| Formula | Case | Theory | Binding energy Eb (Si_Hf^{0} + Vac_O^{+2} ⇌ (Si_Hf-Vac_O)^{+2}, isolated defects minus complex) [eV] | Binding energy Eb (Si_Hf^{0} + Vac_O^{0} ⇌ (Si_Hf-Vac_O)^{0}, isolated defects minus complex) [eV] | Binding energy Eb (Si_Hf^{-1} + Vac_O^{0} ⇌ (Si_Hf-Vac_O)^{-1}, isolated defects minus complex) [eV] |
|---|---|---|---|---|---|
| m-HfO2 | vacancy-silicon pair (Vac_O–Si_Hf) | r²SCAN | 1.17 | 0.83 | 1.02 |